| compound | symmetry | case | method | shortest O-Cu interatomic distance [Å] |
|---|---|---|---|---|
| copper (Cu) | Fm-3m | substitutional-interstitial Ni-O pair (Ni on the Cu site), 4.03 Å pair in a 108-site cell, 1 host atom common to both first shells, O–Cu coordination number 6 | r²SCAN | 1.97 |